compound; space group; case; method; remark; result
Cu2HgIn2S5; Cm; Cu vacancy, site 2a at 0.19 0 0.19; r²SCAN with HSE06 band edges; -; "trap level E_t − E_v (0/-) 0.03 eV; trap depth E_c − E_t (0/-) 0.72 eV"
orthorhombic MgMn₂Se₃; No. 71; (010)-oriented surface, outermost layer MgMn₂Se₃, subsurface MgMn₂Se₃, from the bulk band edges; r2SCAN; -; ionisation energy 4.8 eV
tetragonal YNbO4; I41/a; Co on Nb's site; r²SCAN with HSE06 band edges; further charges may be stable; "unpaired electron number in the q = +3 state 3; unpaired electron number in the q = +2 state 0.00; unpaired electron number in the q = 0 state 4; unpaired electron number in the q = -1 state 5; unpaired electron number in the q = -2 state 4; unpaired electron number in the q = -3 state 3"
3C-silicon carbide; -; interstitial Ag (Agᵢ) diffusion, q=+1; r2SCAN; -; energy barrier for three-dimensional migration 1.06 eV
orthorhombic Bi₂TiO₅; No. 62; (101)-oriented surface, outermost layer O, subsurface Ti and 2 O, from the bulk band edges; HSE06; -; ionisation energy 6.2 eV
monoclinic K₂Mn₃S₄; No. 13; (001)-oriented surface, outermost layer half a plane of K, subsurface Mn; r2SCAN; -; K surface-atom displacement along the outward normal, referenced to the slab center -0.08 Å
hexagonal Al₅C₃N; No. 194; Vac_{N}, in the growth that favours it most; r²SCAN with HSE06 band edges; further charges may be stable; "energy of formation for net charge +1 with the electron chemical potential at the VBM -0.34 eV; energy of formation for net charge 0 with the electron chemical potential at the VBM 1.96 eV"
tetragonal Ru₅Al₄Ge; No. 123; (101)-oriented surface, outermost layer RuAl, subsurface RuAl and RuGe; r2SCAN; -; work function 4.0 eV
cubic ZrCoBi; No. 216; O_{Bi}, in the growth that favours it most; r²SCAN with HSE06 band edges; -; "energy of formation for net charge -1 with the electron chemical potential at the VBM 6.74 eV; energy of formation for net charge -2 with the electron chemical potential at the VBM 7.03 eV; energy of formation for net charge -3 with the electron chemical potential at the VBM 8.55 eV"
cubic YPd₃S₄; No. 223; (100)-oriented surface, outermost layer half a plane of YPd₂, subsurface PdS₄; r2SCAN; -; work function 4.0 eV
orthorhombic lithium orthogermanate; No. 63; Cl_{O}, site 8f at 0 0.2 0.51; r²SCAN with HSE06 band edges; -; "unpaired electron number in the q = +1 state 0.00; unpaired electron number in the q = 0 state 1; unpaired electron number in the q = -1 state 0.00"
orthorhombic Li₂MgBr₄; No. 65; Se_{Br}, site 4j at 0 0.26 0.5; r²SCAN with HSE06 band edges; -; "trap level E_t − E_v (3+/+) 0.83 eV; trap depth E_c − E_t (3+/+) 4.97 eV; trap level E_t − E_v (+/0) 1.39 eV; trap depth E_c − E_t (+/0) 4.42 eV; trap level E_t − E_v (0/-) 1.97 eV; trap depth E_c − E_t (0/-) 3.83 eV"
Ba3SrNb2O9; P63/m; (0001) surface, ending in half a plane of Sr over 3 O, from the bulk band edges; HSE06; -; electron affinity χ -0.9 eV
tetragonal ordered BeSn₀.₅Ge₀.₅P₂; No. 82; Vac_{Sn}; r²SCAN with HSE06 band edges; -; "unpaired electron number in the q = +1 state 1; unpaired electron number in the q = 0 state 0.00"
orthorhombic hafnium dioxide; No. 29; F_{O}-Vac_{Hf}; PBE0; "the host may rearrange around F_O–v_Hf(0); F_O–v_Hf can rearrange into a lower defect"; trap level E_t − E_v (0/-) 2.11 eV
cubic barium fluoride; -; K_{Ba}; r²SCAN with HSE06 band edges; further charges may be stable; "unpaired electron number in the q = 0 state 1; unpaired electron number in the q = -1 state 0.00"
V2C; P-3m1; (10-10) surface, ending in V over C; r2SCAN; -; E_surf 3.5 J/m2
SnSe; Fmm2; -; r²SCAN+rVV10; -; "E_exf 19.5 meV/Å²; exfoliation energy per atom 88 meV per atom; exfoliation energy relative to a lower-energy bulk stacking 30.4 meV/Å²; depth of the monolayer valence band maximum below the vacuum level 4.67 eV"
hexagonal SrCo₂Al₉; No. 191; (112̄0)-oriented surface, outermost layer half a plane of Al, subsurface 2 Al and SrCo₂Al₃; r2SCAN; -; E_surf 1.5 J/m2
hexagonal titanium monotelluride; No. 194; (101̄0)-oriented surface, outermost layer Te, subsurface 2 Ti; r2SCAN; -; work function 4.1 eV
ScAl3N4; Cm; N vacancy, site 2a at 0.3 0 0.29, in the growth that favours it most; r²SCAN with HSE06 band edges; further charges may be stable; energy of formation for net charge -3 with the electron chemical potential at the VBM 17.54 eV
diamond-cubic Ge; Fd-3m; C on Ge's site next to P on Ge's site; r2SCAN; -; "relative energy of the most stable configuration found at 4.01 Å separation (q = +1, closest pair set to zero) -0.39 eV; relative energy of the most stable configuration found at 4.71 Å separation (q = +1, closest pair set to zero) -0.49 eV; relative energy of the most stable configuration found at 5.68 Å separation (q = +1, closest pair set to zero) -0.44 eV"
orthorhombic Berthollet's salt; No. 62; (100)-oriented surface, outermost layer O, subsurface Cl, from the bulk band edges; r2SCAN; -; ionisation energy 6.8 eV
diamond cubic Si; Fd-3m; Ge on Si's site next to N on Si's site; r2SCAN; -; "relative energy of the most stable configuration found at 3.85 Å separation (q = +1, closest pair set to zero) 0.00 eV; relative energy of the most stable configuration found at 4.52 Å separation (q = +1, closest pair set to zero) 0.03 eV; relative energy of the most stable configuration found at 5.45 Å separation (q = +1, closest pair set to zero) 0.02 eV"